Within PET-OMat-S (machine-learned potential), RbYbSe$_{2}$ (P6$_{3}$/mmc, hexagonal) is found to have a shear modulus (VRH average) of 22.05 GPa, a Young's modulus (Voigt–Reuss–Hill average) of 55.00 GPa, a C11 of 68.61 GPa, a C12 of 22.68 GPa, a C13 of 19.42 GPa and a C33 of 66.30 GPa.

MnFe$_{4}$Pt$_{3}$Pd$_{4}$ (Pmmm, orthorhombic) (at the lattice parameters of MnFe$_{4}$Pt$_{3}$Ni$_{4}$) was studied in MACE-MPA-0 (machine-learned potential), where its shear modulus (VRH average) equals 118.6 GPa, its Young's modulus (Voigt–Reuss–Hill average) equals 313.7 GPa, its ν$_{H}$ equals 0.323, its polycrystalline P-wave velocity equals 5.720 km/s, its speed of sound (shear waves, polycrystal) equals 2.925 km/s and its Debye temperature (elastic) equals 416.3 K.

Mg$_{2}$LuBiO$_{6}$ (R3, rhombohedral) was studied in MACE-MPA-0 (machine-learned potential), where its shear modulus (VRH average) equals 69.70 GPa, its Young's modulus (Voigt–Reuss–Hill average) equals 178.0 GPa, its C11 equals 238.1 GPa, its C12 equals 101.2 GPa, its C13 equals 80.78 GPa and its C33 equals 203.7 GPa.

Within MACE-MPA-0+D3(BJ) (machine-learned potential), KGaC2O6 (R-3) is found to have a shear modulus (VRH average) of 29.89 GPa, a Young's modulus (Voigt–Reuss–Hill average) of 76.98 GPa, a C11 of 155.9 GPa, a C12 of 40.81 GPa, a C13 of 38.22 GPa and a C33 of 58.71 GPa.

CaScPb$_{6}$ (P4/mmm, tetragonal) was studied in PET-OMat-S (machine-learned potential), where its shear modulus (VRH average) equals 11.93 GPa, its Young's modulus (Voigt–Reuss–Hill average) equals 32.72 GPa, its C11 equals 57.98 GPa, its C12 equals 38.05 GPa, its C13 equals 34.22 GPa and its C33 equals 54.48 GPa.

Within MACE-MPA-0+D3(BJ) (machine-learned potential), C2H8Cl2N4Te2Zn (P-1) is found to have a shear modulus (VRH average) of 5.37 GPa, a Young's modulus (Voigt–Reuss–Hill average) of 14.12 GPa and a ν$_{H}$ of 0.315.

Ca$_{6}$SiGeO$_{2}$ (P4/mmm, tetragonal) was studied in BEEF-vdW, where its shear modulus (VRH average) equals 48.99 GPa, its Young's modulus (Voigt–Reuss–Hill average) equals 113.9 GPa, its C11 equals 121.4 GPa, its C12 equals 23.66 GPa, its C13 equals 23.62 GPa and its C33 equals 121.1 GPa.

Within PET-OMat-S (machine-learned potential), Mg2Hf2Mn (I4/mmm) is found to have a shear modulus (VRH average) of 28.84 GPa, a Young's modulus (Voigt–Reuss–Hill average) of 75.93 GPa, a C11 of 164.9 GPa, a C12 of 29.22 GPa, a C13 of 54.30 GPa and a C33 of 65.58 GPa.

HfPdMnGa (F$\bar{4}$3m, cubic) was studied in MACE-MPA-0 (machine-learned potential), where its shear modulus (VRH average) equals 23.17 GPa, its Young's modulus (Voigt–Reuss–Hill average) equals 65.04 GPa, its C11 equals 116.3 GPa, its C12 equals 110.8 GPa, its C44 equals 64.60 GPa and its ν$_{H}$ equals 0.404.

LiAgBi$_{2}$Se$_{4}$ (P2/m, monoclinic) was studied in PET-OMat-S (machine-learned potential), where its shear modulus (VRH average) equals 18.01 GPa, its Young's modulus (Voigt–Reuss–Hill average) equals 47.87 GPa, its ν$_{H}$ equals 0.329, its polycrystalline P-wave velocity equals 3.170 km/s, its speed of sound (shear waves, polycrystal) equals 1.600 km/s and its Debye temperature (elastic) equals 182.6 K.

YInAl$_{2}$N$_{4}$ (C2/m, monoclinic) was studied in PET-OMat-S (machine-learned potential), where its shear modulus (VRH average) equals 105.3 GPa, its Young's modulus (Voigt–Reuss–Hill average) equals 265.6 GPa, its ν$_{H}$ equals 0.262, its polycrystalline P-wave velocity equals 7.453 km/s, its speed of sound (shear waves, polycrystal) equals 4.235 km/s and its Debye temperature (elastic) equals 628.5 K.

HfTi$_{5}$Ga$_{2}$O$_{2}$ (Amm2, orthorhombic) was studied in MACE-MPA-0 (machine-learned potential), where its shear modulus (VRH average) equals 77.55 GPa, its Young's modulus (Voigt–Reuss–Hill average) equals 202.0 GPa, its ν$_{H}$ equals 0.302, its polycrystalline P-wave velocity equals 6.271 km/s, its speed of sound (shear waves, polycrystal) equals 3.338 km/s and its Debye temperature (elastic) equals 460.1 K.

Within EAM (force field), Co2NiAg (P21/m) is found to have a shear modulus (VRH average) of 43.14 GPa, a Young's modulus (Voigt–Reuss–Hill average) of 117.6 GPa, a ν$_{H}$ of 0.363, a polycrystalline P-wave velocity of 4.681 km/s, a speed of sound (shear waves, polycrystal) of 2.170 km/s and a Debye temperature (elastic) of 310.4 K.

Ni2AgAl5 (P2) was studied in EAM (force field), where its shear modulus (VRH average) equals 39.02 GPa, its Young's modulus (Voigt–Reuss–Hill average) equals 104.6 GPa, its ν$_{H}$ equals 0.341, its polycrystalline P-wave velocity equals 5.781 km/s, its speed of sound (shear waves, polycrystal) equals 2.842 km/s and its Debye temperature (elastic) equals 381.2 K.

Within PET-OMAD-S (machine-learned potential), ZrGaSn$_{2}$ (I4/mmm, tetragonal) is found to have a shear modulus (VRH average) of 28.98 GPa, a Young's modulus (Voigt–Reuss–Hill average) of 78.29 GPa, a C11 of 127.5 GPa, a C12 of 93.41 GPa, a C13 of 49.90 GPa and a C33 of 146.5 GPa.

Within PBEsol, yttrium trichloride (P6$_{3}$/m, hexagonal) is found to have a shear modulus (VRH average) of 20.80 GPa, a Young's modulus (Voigt–Reuss–Hill average) of 53.04 GPa, a C11 of 52.98 GPa, a C12 of 18.51 GPa and a C13 of 42.20 GPa.